Simulation summary

V3Ni10Si in C2/m, (112) surface / r2SCAN meta-GGA / E_vac − EF 4.86 eV
A15 AuZr₃ (321) / r2SCAN meta-GGA / E_vac − EF 3.46 eV
Ti2InN in P63/mmc, (10-10) surface / r2SCAN meta-GGA / E_vac − EF 3.86 eV
monoclinic GaGdHf₃N₃Y (101) in C2/m / r2SCAN meta-GGA / E_vac − EF 3.46 eV